DFT results

compound & space group & theory & Γ-point frequency of the computational cell's topmost phonon branch [1/cm] \\
\hline
NaLiH4O2Cl2 & Cmcm & DFT (r2SCAN) & 3545 \\